DFT results

GGA-PBEsol gives trigonal Ba2SrSi6 (P-3m1) a lattice constant a of 4.021 Å, a lattice constant c of 15.44 Å, a density of 4.077 g/cm³, a mean distance to the nearest neighbour of 2.684 Å, a shortest distance from Sr to its first shell of neighbours of 3.148 Å and a longest distance from Sr to its first shell of neighbours of 3.148 Å.